Simulation summary

compound & symmetry & functional & wavelength of the reflectance dip [nm] & dip reflectance [%] \\
\hline
InMn$_4$Ti$_5$ & P4/mmm & r2SCAN & 470 & 51 \\
Heusler SnHfNi$_2$ & - & r2SCAN & 630 & 42 \\
B1 holmium monoantimonide & - & r2SCAN+rVV10 & 450 & 38 \\
Ba2MgPd3As4 & P-4m2 & r2SCAN & 530 & 23 \\